Calculated properties

compound & space group & case & theory & remark & result \\
\hline
bare (111) face of Pt & - & one impact of a neutral 6.8 eV Xe atom, incident angle 45° (0° = normal), undeflected path 1.69 Å from one Pt and 0.41 Å from a second, both in the topmost layer, sample at 0 K & r2SCAN molecular dynamics & not checked against measurements; one trajectory, not a mean & E_kin(reflected Xe) 4.62 eV; fraction of incident energy retained by the reflected Xe 68.0 %; Xe reflection angle (from the surface normal) 61 degrees; angle between the incident and final velocities of the scattered Xe 74 degrees \\
B–O bond scission by HCl(aq) in the B(OH)2-OSi(OH)3 cluster model of borosilicate glass & - & 3 additional explicit water molecules, 1 M preassociated etchant, associative pathway & PBE0-D3(BJ)/SMD//B3LYP-D4 & this method missed its lab check & activation free energy at 25 °C (largest rise from the reactants or any earlier minimum) 95.5 kJ mol⁻¹; log10 of the pseudo-first-order Eyring rate constant per bond in s⁻¹ at 25 °C and 1 mol/L preassociated etchant -3.9 \\
HF/CoAl(110) with mixed Al/Co termination & - & - & rev-vdW-DF2 & this method missed its lab check & chemisorption or physisorption energy (negative if bound) -0.25 eV \\
pristine (100) surface of TiN & - & MoCl5 adsorbed on a full inhibitor layer of butanal (bound by butanal → C4H7O* + ½ H2; 5.6 per nm²), less one molecule per cell,, cell footprint 1.78 nm² & r2SCAN+rVV10 & its electronic state is in doubt; the adsorbed precursor is ionized, so this holds only at about one per cell & shortest Cl–H distance between the molecule and an inhibitor (Cl in the molecule, H in the inhibitor) 2.61 angstrom; precursor Mo height relative to the top of the undisturbed layer (highest heavy atom) 0.2 angstrom; net molecular charge in the adsorbed state (Bader partitioning) -0.80 e \\
the gas-phase dissociative ionization e⁻ + ZnH(NHtBu) → Zn(NHtBu)⁺ + H + 2 e⁻ & - & - & r2SCAN-D4//ωB97X-D3(BJ) & not checked against measurements & reaction threshold energy from thermochemistry at 0 K 10.78 eV \\
Al on Ru's site in amorphous Ru50Ti50 & - & mean over sites & RPBE on r2SCAN geometries & not checked against measurements; a learned potential made the glass & formation energy of the substitutional atom, bulk Al and Ru references -0.43 eV \\
bare Mo(110) slab & - & MoO2Cl2 adsorbed on a full inhibitor layer of ethanol (bound by EtOH → C2H5O* + ½ H2; 5.9 per nm²), less one molecule per cell,, cell footprint 1.54 nm² & transition-state theory on optB88-vdW//r2SCAN+rVV10 & not checked against measurements; the reference layer relaxed to a lower form; with estimated vibrations & k_B T² d ln k_des/dT for molecular desorption at 400 °C 3.75 eV; log10 k_des (k_des in s⁻¹) for desorption of the intact molecule at 250 °C -18.0; log10 k_des (k_des in s⁻¹) for desorption of the intact molecule at 400 °C -9.9; log10 k_des (k_des in s⁻¹) for desorption of the intact molecule at 550 °C -4.8 \\
Al(CH3)2 adsorbed on Al/Sc-terminated Al3Sc(111) precovered with 16.4 Al per nm² & - & 1.16 nm² cell & rev-vdW-DF2 & the surface itself rearranges; the layer rearranges into a lower form than its reference; an adsorbed state may be short-lived & work function change upon adsorption, ΔΦ 0.04 eV; upper end of the adsorbate's harmonic vibrational spectrum 3009 cm⁻¹ \\
amorphous Si3N4 with surface densities of 4.3 NH2 and 4.3 NH per nm² & - & reaction NH2* + nPrCOOH → C4H7O2* + NH3 (nPrCOOH = butanoic acid), cell footprint 1.16 nm² & HSE06-D3(BJ)//r2SCAN+rVV10 & not checked against measurements; its edge-sharing tetrahedra may be unusually reactive; one patch of a glass that a learned potential made; the slab has a lower form & reaction energy to the adsorbed products, relative to the separated reactants -1.00 eV; energy of the separated products relative to the separated reactants -0.77 eV; desorption energy E_des of the gas-phase product 0.23 eV \\
Nb2N & P-31m & Mo diffusion via vacancies, replacing niobium, paired with a vacancy on the Nb sublattice, rich limits from elemental solids or vacancy formation energy falling to zero, secondary compounds ignored & PBEsol on r2SCAN geometries & the same calculation in r2SCAN missed its lab check; a lower path may be missing; diffusion in real samples may be far faster & activation energy for diffusion including vacancy formation in the niobium-rich limit 6.37 eV; activation energy for diffusion including vacancy formation in the nitrogen-rich limit 4.76 eV \\
fcc Ir(111) / Si-terminated fluorite CoSi2(111) junction & - & bottom-to-top order, 13:7 surface-cell match, maximum strain 0.7%, 5° twist between close-packed rows of successive crystals & PBEsol & the same calculation in r2SCAN missed its lab check; an idealized interface & work of adhesion between the lower Ir and the upper CoSi2 4.04 J m⁻² \\
the gas-phase reaction TaCl4(NSi2H6) → TaCl4 + NSi2H6 & - & NSi2H6: disilylamido & ωB97M(2)//PBE0-D3(BJ) & not checked against measurements & ΔH_diss(298 K) of the bond 386.4 kJ mol⁻¹ \\
orthorhombic Ta3N5 & - & Cl at the N position, 8f Wyckoff site, 3 Ta neighbours, mean distance 2.01 Å & HSE06 & a further charge may be stable & upper limit of the stable charge-state range 2 e; lowest stable charge state 0.00 e \\
InGaZnO4 (amorphous, low density, 5.24 g/cm³) & - & O atom (bonded to 1 In, 1 Ga and 1 Zn; 3.47 Å from the defect) at interstitial H (charge +1; as a hydroxyl; nearest metals In at 2.6 Å, Zn at 2.7 Å, Zn at 2.7 Å, Zn at 2.7 Å and Ga at 3.3 Å) & LAK on r2SCAN geometries & such values missed their lab check; a learned potential made the glass & oxygen-17 quadrupolar coupling C_Q 3.96 MHz \\
ZrO2 & Pca21 & S at the O position, site 4a, local environment Zr: 3, O: 1, mean bond length at the site 2.23 Å & HSE06 & this charge state isn't settled & nearest-neighbour S–Zr distance, charge state -2 2.41 angstrom; S off-site displacement, q = -2 0.40 angstrom; nearest-neighbour S–Zr distance, charge state -4 2.41 angstrom; S off-site displacement, q = -4 0.25 angstrom \\
pair of neutral C and Sb atoms in vacuum & - & lowest state found, classical two-body scattering using the repulsive portion of V(R), COM collision energy & scalar-relativistic MP2 & not checked against measurements & σ_m at 100 eV 2.86 Å²; σ_m at 300 eV 1.62 Å²; σ_m at 1000 eV 0.775 Å²; σ_m at 3000 eV 0.336 Å² \\
aqueous [Ag(S2O3)(H2O)]⁻ & - & linear, singlet, ligand bound by 1 S; ligand, in any protonation state: thiosulfate & ωB97M-V/SMD//B3LYP-D4 with no outer waters & - & Wiberg bond index between Ag and the ligand S atom 0.46; Wiberg bond index between silver and the aqua ligand 0.15 \\
H-terminated Si(110) except at the reaction site & - & reaction Sb(CH3)3(g) → Sb(CH3)2* + CH3* (dissociative adsorption) at two bonded surface atoms (bare Si and bare Si), cell cross-section 1.25 nm² parallel to the surface & r2SCAN+rVV10 & - & transition-state interatomic distance of the Sb–Si bond made in the reaction 2.65 angstrom; transition-state interatomic distance of the C–Si bond made in the reaction 4.18 angstrom; d(Sb–C) at the TS (bond cleaved) 3.00 angstrom; lower bound on the TS imaginary frequency 60 cm⁻¹ \\
a shorted capacitor of wurtzite AlN (0001) between Mo(110) electrodes & - & 12 cation planes thick, bcc Mo strained to fit the film, abrupt single-domain model, planes counted from the interface that the polarization points away from & r2SCAN+rVV10 & not checked against measurements & out-of-plane polar cation–anion displacement in cation layer 7 0.59 angstrom; out-of-plane polar cation–anion displacement in cation layer 8 0.59 angstrom; out-of-plane polar cation–anion displacement in cation layer 9 0.59 angstrom; out-of-plane polar cation–anion displacement in cation layer 10 0.59 angstrom; out-of-plane polar cation–anion displacement in cation layer 11 0.59 angstrom; out-of-plane polar cation–anion displacement in cation layer 12 0.63 angstrom \\
Re(0001) with a terrace Br coverage of 3.8 nm⁻² & - & etch step *ReBr + *Br → ReBr2(g) (the Re is an adatom, and takes Br from the terrace), simulation cell with a 1.05 nm² cross-section parallel to the surface & rev-vdW-DF2//r2SCAN+rVV10 & not checked against measurements; a higher saddle may lie on the way & energy barrier 0.40 eV; activation energy of the reverse reaction, measured from the adsorbed products 0.04 eV \\
amorphous oxide with a metal composition of In:Ga:Zn = 2:1:2 & - & O atom (bonded to 3 In and 1 Zn; 3.96 Å from the defect) at an O vacancy (charge +2; the missing O was bonded to 1 Ga and 3 Zn; nearest metals Ga at 2.1 Å, Zn at 2.2 Å, Zn at 2.3 Å, Zn at 2.7 Å and Zn at 3.2 Å) & r²SCAN & such values missed their lab check; a learned potential made the glass; includes a lasting rearrangement of the glass; the sign means little, as η is near 1 & oxygen-17 quadrupolar coupling C_Q -1.99 MHz; electric field gradient asymmetry parameter 0.92 \\
F adlayer on the Si-terminated CoSi2(111) surface & - & 1.12 nm² of surface per periodic cell & optB88-vdW//rev-vdW-DF2 & not checked against measurements; the surface itself rearranges; lies above a mixture of thinner and denser layers in rev-vdW-DF2; the thin slab's top layer has slid & E_f per adsorbate at 9.0 nm⁻² (average, referenced to F2(g)) -3.94 eV; E_f per adsorbate at 9.9 nm⁻² (average, referenced to F2(g)) -3.89 eV; E_f per adsorbate at 11.7 nm⁻² (average, referenced to F2(g)) -3.84 eV \\
defect of charge +2 consisting of holes self-trapped as a peroxide in an amorphous oxide of indium, gallium and zinc in the atomic ratio 1:3:2 & - & on atoms within a few Å of an O site at the VBM, initially bonded to Zn (1.89 Å), Zn (1.98 Å) and In (2.04 Å) & HSE06 (relaxed in HSE06) & a learned potential made the glass; not checked against measurements, and a related check on crystals missed; one site in one model & effective electron correlation energy (U) -0.03 eV \\
reaction Ti(cyclo[CCHCHCHCH])(Cp)* → Ti(Cp)* + cyclo[CCHCHCHCH]* on Si-terminated C49-TiSi2(021) (axes a < c < b) & - & - & r2SCAN+rVV10//rev-vdW-DF2 & the same calculation in rev-vdW-DF2 missed its lab check; the surface itself rearranges & activation energy from the adsorbed reactant 1.14 eV \\
the gas-phase dissociative ionization e⁻ + GaCl(NMe2)2 → Ga(NMe2)2⁺ + Cl + 2 e⁻ & - & - & ωB97M-V//ωB97X-D3(BJ) & not checked against measurements & reaction threshold energy from thermochemistry at 0 K 10.77 eV \\
bare NiSi(010), in the setting Pnma, whose b is the shortest axis & - & surface Ni atom (bonded to 5 Si, and to Al of the adsorbate; 0.1 Å below the adsorbate-free surface's top heavy atom) beside intact adsorbed AlEt3, coverage 0.89 per nm² & PBEsol ΔSCF on r2SCAN+rVV10 geometries & its lab check passed, but had no case like this; the thin slab distorts; the surface is metastable, as it has a lower form; at best metastable, as a reacted form is lower & XPS chemical shift of Ni 2p3/2 from the substrate component -0.53 eV \\
4H-SiC & P63mc & C interstitial, total magnetic moment 1 μB for q = +1 and 2 μB for q = 0 & r²SCAN & the spin is unsure; such energies were too low in their lab check & vertical luminescence energy for conduction-band electron capture, initial defect charge +1 1.01 eV; vertical excitation energy from the defect level to the CBM, initial charge state 0 1.86 eV; classical (Franck-Condon) emission energy for radiative hole capture at charge 0 0.75 eV; vertical photoionization energy for hole emission from charge state +1 1.59 eV \\
gaseous TaHCl⁻ & - & triplet, anion of: chlorohydridotantalum & PBE0-D3(BJ)//ωB97X-D3(BJ) & a ground state's spin is unsure & relative electronic energy of the quintet state (triplet = 0) -0.04 eV \\
MeOH adsorbed on θ-TaN(0001), with a full layer of NH in the places of the next N & - & associative (non-dissociative) adsorption at 1.12 nm⁻² & r2SCAN+rVV10 & an idealized termination & deformation energy of the surface 0.05 eV; distortion energy of the adsorbate, E_dist,ads 0.00 eV; interaction energy between the distorted adsorbate and distorted surface -0.48 eV; nonlocal dispersion contribution to the adsorption energy -0.18 eV; ΔE_ZPE on adsorption 0.04 eV; highest normal-mode wavenumber of the adsorbate in the harmonic approximation 3645 cm⁻¹ \\
hydroxylated anatase TiO2(001) slab with 4.7 terminally bound OH per nm² of surface & - & surface Ti atom (bonded to 4 O, and to 2 F of the adsorbate; 1.6 Å below the adsorbate-free surface's top heavy atom; one of 2 alike) beside reacted MoF6 (split into F5MoO (with O from the slab, on Ti) and F (on Ti)), coverage 0.78 × 10¹⁴ cm⁻² & r2SCAN ΔSCF on r2SCAN+rVV10 geometries & its lab check passed, but had no case like this; the real surface's full reconstruction is left out; its calibration, in a metal, may not carry over; other products may be lower; less sure for a transition metal in a compound & binding energy E_b of the titanium 2p3/2 level with respect to the vacuum level of the surface without adsorbates (calibrated to one measured line) 463.73 eV \\
dissociation of adsorbed cyclo[C(CH3)N(CH3)SiHN(CH3)] into cyclo[C(CH3)N(CH3)SiN(CH3)]* and H* on Ir(111) & - & - & harmonic transition-state theory on optB88-vdW//rev-vdW-DF2 & the same calculation in rev-vdW-DF2 missed its lab check on barriers & log10 of the rate constant of the forward reaction in s⁻¹ at 200 °C 1.6; log10 of the rate constant of the forward reaction in s⁻¹ at 300 °C 3.6; log10 of the rate constant of the forward reaction in s⁻¹ at 400 °C 5.1; log10 of the reverse rate coefficient in s⁻¹ per surface site at 300 °C, for unit coverages of the reacting species 5.4 \\
ion-pair production in the gas phase (e + HfH3(SH) → HfH3⁺ + SH⁻ + e) & - & - & ωB97M-V//ωB97X-D3(BJ) & not checked against measurements & reaction threshold energy from thermochemistry at 0 K 9.37 eV \\